[HISS] B2MnO6Sr in R-3, No. 148, neutral V_O, cell size N_atoms = 40: calculated maximum bandgap in the neighbourhood of the Fermi energy = 3.553 eV, calculated energy gap between occupied and unoccupied states = 3.553 eV, total magnetic moment per cell = 14 μB, max. atomic spin moment ms = 3.510 μB